CeCuSi2 (space group Cmcm) | DFT (r2SCAN) | net spin moment: 0.00 Bohr magnetons per atom
fluorite-type CoSi2 (space group Fm-3m), (111) surface, no spin | DFT (r2SCAN) | work function φ: 5.25 eV; vs measured: CoSi2 (Fm-3m): work function = 4.4 eV
Co2TaGa (space group Fm-3m), (211)-oriented surface | r2SCAN+rVV10 | work function φ: 4.10 eV
cubic strontium disilicide | DFT (r2SCAN) | net spin moment: 0.00 Bohr magnetons per atom
ZrCo2B2 (space group I4/mmm), (112) surface, no spin | DFT (r2SCAN) | surface formation energy: 2.82 J/m²
hafnium carbodiimide (space group Pbcn) | the study of doping limits (r2SCAN+rVV10, against HSE06's band edges) | n-type pinning energy below the CBM: 0.51 eV | p-type doping limit relative to the valence band maximum: 1.18 eV | larger of the doping-limit offsets E_C − E_lim(n) and E_lim(p) − E_V: 1.18 eV
SrLaInO4 (space group Pca21), (100)-oriented surface, slab: large | the study of adsorption in HSE06+D4 (starting from r2SCAN's structures) (remark: at this coverage) | energy change on hydrogen adsorption using the HSE06 hybrid functional with Grimme's D4 dispersion: 0.64 eV
CeCoIn5 (space group P4/mmm) | DFT (r2SCAN) | elongation of the Wulff shape: 1 | flatness of the crystal's equilibrium form: 1.096 | average surface energy of the equilibrium crystal shape: 0.91 J/m² | energy of formation of a 5 nm nanocrystal: -0.165 eV/atom | sphericity of the Wulff shape: 0.95
Ta4Nb4Mo (space group I4/mmm), (301)-oriented surface | DFT (r2SCAN) | work function φ: 4.66 eV
Zn3Se2S (space group Cc) | the study of doping limits (r2SCAN, against HSE06's band edges) | n-type pinning energy below the CBM: -0.06 eV | p-type doping limit relative to the valence band maximum: -0.42 eV | lower of the n-type and p-type doping limits: -0.42 eV
MnAl2Si (space group P21/c) | DFT (r2SCAN) | shear modulus: 85 GPa | E-modulus: 209 GPa
Sc5Zr3N8 (space group R-3m) | DFT (PBEsol) | bulk elastic modulus: 234 GPa
TiW3 (space group Fm-3m), (110)-oriented surface | DFT (r2SCAN) | surface formation energy: 3.04 J/m²
CuAl2-type Zr2Ni, compare: mixture | PBEsol against the same mixture relaxed again | PBEsol energy relative to the mixture of competing phases: -33 meV/atom
NaCd (space group Fd-3m), (110)-oriented surface | DFT (r2SCAN) | work function φ: 3.08 eV
bismuth chromite (space group Pnma) | r2SCAN+U+rVV10 | net spin moment: 0.00 Bohr magnetons per atom; vs measured: BiCrO3 (C2/c): saturation moment per atom = 0.01 μB (in a saturating field, approximate weak net moment of antiferromagnet, below 120 K)
strontium aluminate (space group P21), (001)-oriented surface | band alignment in G0W0 (on r2SCAN's bands) (remark: from the mean of two faces 1.4 eV apart; about 0.6 eV more on a face of like energy) | IP (G0W0, most stable surface): 8.49 eV | G0W0 electron affinity of the most stable surface: 1.08 eV
Sr2Zn3(PO4)2(TeO3)2 (space group P21/c) | hybrid DFT (HSE06) | calculated minimum direct band gap: 5.52 eV
Hf3V2Ga6 (space group Pmmn), (010)-oriented surface | DFT (r2SCAN) | surface formation energy: 1.87 J/m²
RuCuBe2 (space group P4/mmm) | DFT (r2SCAN) | rms Fermi velocity: 6.79 10⁵ m/s | unscreened plasma frequency along a: 6.35 eV | unscreened plasma frequency along b: 6.35 eV | ω_p,c: 4.84 eV
NbNiGe (space group Pnma), (012) surface, no spin | DFT (r2SCAN) | surface formation energy: 2.20 J/m²
magnesium orthotellurate (space group R3) | G0W0 with the Bethe-Salpeter equation (from r2SCAN) (remark: estimated for the indirect exciton, with the direct one at 5.41 eV) | calculated optical bandgap at the G0W0/BSE level: 5.28 eV
Zr5O2N (space group C2/c), neutral V_{N} | DFT (r2SCAN) | vacancy-induced change in total magnetic moment: 0.00 μ_B
SrCd2As2 (space group P-3m1), (10-11)-oriented surface | RPBE (remark: on (10−11), C next to Sr, O to As and Sr) | DFT-RPBE energy of side-by-side CO2 dissociation products: 1.12 eV
ordered Rb0.5K0.5Te (space group Pmc21) | HSEsol | atomic volume: 36.6 Å^3/atom
Ba2LaTaO6 (space group C2/m) | hybrid DFT (HSE06) | calculated band gap E_g: 5.12 eV
Ba2Au3Pb5 (space group Ibam) | DFT (r2SCAN) | formation energy from the elements: -0.51 eV/atom
HfMoN (space group P4/nmm), (001)-oriented surface | the study of adsorption in HSE06+D4 (starting from r2SCAN's structures) | energy of adsorption of CO from the D4-corrected HSE06 hybrid functional: -0.83 eV
PZT 80/20 (space group Cm), (110)-oriented surface | DFT (r2SCAN) (remark: perhaps lowered by a distortion) | surface formation energy: 1.00 J/m²
Co5Ga6 (space group Immm), (100)-oriented surface, spin-restricted | DFT (PBEsol) | work function φ: 4.85 eV
Cs2PbTe3 (space group C2/m) | hybrid DFT (HSE06) | calculated band gap E_g: 0.26 eV
hafnium molybdate (space group P-31c), As_{Mo} | r2SCAN+rVV10, against HSE06's band edges | donor energy level below the bottom of the conduction band: 3.16 eV | acceptor ionization energy: 1.52 eV | energy separation between the deepest defect level and the nearest band edge: 1.52 eV